Calculated properties

TiSi2C3(11-20) slab (#156), film 9.4 angstroms in thickness by vdW-DF3-opt1 (remark: doubtful: it includes the strain energy of another functional's geometry) -> surface energy per unit area 2.5 J/m²
LaRh6Si3Sb (#187), lead replacing silicon, substitution level 1/9 by DFT (r2SCAN) -> substitution energy E_sub 2.0 eV
Rh2Co4Pt(11-20) slab (#160), film 6.5 angstroms in thickness by DFT (r2SCAN) -> mean density of states in a window of roughly ±0.2 eV centred on EF 0.875 states/eV per atom, spin polarisation near the Fermi level -53.01 %, maximum local spin moment 2.173 Bohr magnetons
MgZnBi (#12), two-dimensional (2D) nanosheet, number of layers: 3 by DFT (LDA) -> mean density of states in a window of roughly ±0.2 eV centred on EF 0.264 states/eV per atom
Ca5ZnO6 (#12) by DFT (PBEsol) -> V/N 13 Å3/atom
Y5Au4Al (P4/mmm), (110) surface, 7.5 Å film by r2SCAN+SOC -> surface energy per unit area 1.1 J/m²
Mg4Ga2N (I41/amd), (110) surface, 4.5 Å film by hybrid DFT (HSE06) -> calculated bandgap energy 0.0 eV
Pb3Sn3S2Se4(10-10) slab (#164), film 10.9 angstroms in thickness by optB86b-vdW (remark: doubtful: it includes the strain energy of another functional's geometry) -> surface energy per unit area 0.6 J/m²
Ta2Mo (I4/mmm), (110) surface, 4.5 Å film by DFT (LDA) -> workfunction 4.4 eV
anticotunnite Li2S, neutral vacant lithium site (3-fold site), 48-atom host supercell by hybrid DFT (HSE06) -> calculated widest gap in the density of states around EF 4.984 eV, calculated energy gap between occupied and unoccupied states 0.000 eV
Ag2AsS3 (#8) by mBEEF -> mean density of states in a window of roughly ±0.4 eV centred on EF 0.363 states/eV per atom
In6PAsSb4 (#1), tellurium replacing antimony (site 3 of 4), substitution level 1/8 by hybrid DFT (HSE06) (remark: doubtful: it includes the strain energy of another functional's geometry) -> substitution energy E_sub 0.2 eV